Formula & Space group & Theory & Remark & Result \\
\hline
C$_{12}$H$_{14}$CuF$_{3}$O$_{2}$ & No. 2 & r2SCAN+rVV10 & - & enthalpy of formation -0.34 eV atom⁻¹ \\
Rb$_{2}$NaEuF$_{6}$ & No. 87 & r2SCAN meta-GGA & - & Rb 4p orbital occupancy per atom 5.9; occupied Rb 4p band centre relative to the VBM -8.87 eV; Eu 5d orbital occupancy per atom 1.1; occupied Eu 5d band centre relative to the VBM -3.25 eV; Eu 4f orbital occupancy per atom 6.1; occupied Eu 4f band centre relative to the VBM -0.70 eV \\
BaCu$_{4}$S$_{3}$ & No. 63 & r2SCAN meta-GGA & - & effective electron mass in the c direction 0.20 m_0; a-axis electron effective mass 0.44 m_0; electron effective mass m$_{e}$* along the b direction 0.52 m_0 \\
YGaSn$_{2}$ & No. 123 & r2SCAN meta-GGA & - & EFG V$_{zz}$ (Y) 0.49 ×10²¹ V/m²; (V$_{xx}$ − V$_{yy}$)/V$_{zz}$ at the Y site 0.00; EFG V$_{zz}$ (Ga) 6.62 ×10²¹ V/m²; (V$_{xx}$ − V$_{yy}$)/V$_{zz}$ at the Ga site 0.00; modulus of the gallium nuclear quadrupole coupling e²Qq/h 27.4 MHz; maximum gallium nuclear quadrupole resonance (NQR) frequency 13.7 MHz \\
Rb$_{3}$CuCl$_{5}$ & No. 72 & r2SCAN+rVV10 & - & Cu local moment 0.60 Bohr magnetons \\
KNiP3O9 & R3 & r2SCAN+U & - & effective mass of electrons 24.00 m_0 \\
BaCa$_{2}$Ag$_{9}$ & No. 166 & r2SCAN meta-GGA & - & imaginary part of the interband dielectric function at 3 eV 2.3; imaginary part of the interband dielectric function at 5 eV 4.5 \\
WMo6Cr & P4/mmm & r2SCAN meta-GGA & - & magnetic polarization J 0.037 T; P(E$_{F}$) -14 % \\
LiAu$_{3}$Sn$_{4}$ & No. 186 & r2SCAN meta-GGA & - & enthalpy of formation -0.25 eV atom⁻¹ \\
B1 indium arsenide & - & r2SCAN meta-GGA & - & CIELAB lightness 81; color coordinate a* -2; b* coordinate in CIELAB colour space -7; chroma (C*$_{ab}$) 8 \\
Lu$_{3}$Ge$_{4}$ & No. 63 & r2SCAN meta-GGA & metallic, and in good metals electrons carry most of the heat & ratio of bulk to shear moduli (K/G) 1.49; longitudinal sound velocity 4.17 km s⁻¹; sound velocity v$_{T}$ (shear mode) 2.48 km s⁻¹; v$_{m}$ 2.74 km s⁻¹; Debye temperature T$_{D}$ 298 K; lower limit of lattice thermal conductivity 0.67 W/(m·K) \\
CuIn$_{2}$S$_{4}$ & No. 74 & r2SCAN meta-GGA & - & energy offset ΔE to the next same-spin valence band 0.01 eV \\
AgIn$_{5}$Se$_{4}$S$_{4}$ & No. 111 & r2SCAN+rVV10 & - & ΔE$_{hull}$ 37 meV/atom; cohesion energy 3.47 eV atom⁻¹; density 4.99 g/cm3 \\
Sc2RhSn & P4/mmm & r2SCAN meta-GGA & - & unscreened Drude plasma frequency ħω_p 4.08 eV; lowest principal unscreened plasma frequency 3.92 eV; energy of the lowest plasmon mode 13.13 eV; plasmonic quality factor −ε$_{1}$/ε$_{2}$ at 633 nm 0.02; opaque-surface solar absorptance α$_{sol}$ 44 %; daylight transmittance of a 10 nm film 22 % \\
LaNi$_{4}$Ga & No. 187 & r2SCAN meta-GGA & - & stiffness matrix element C$_{11}$ 200 GPa; stiffness matrix element C$_{12}$ 105 GPa; stiffness matrix element C$_{13}$ 93.6 GPa; stiffness matrix element C$_{33}$ 266 GPa; stiffness matrix element C$_{44}$ 59.1 GPa \\
Mn$_{2}$Pd$_{4}$GaSb & No. 166 & r2SCAN meta-GGA & - & average volume of manganese atoms by Bader partitioning 11.2 Å3; average volume of palladium atoms by Bader partitioning 17.7 Å3; average volume of gallium atoms by Bader partitioning 12.8 Å3; average volume of antimony atoms by Bader partitioning 19.4 Å3 \\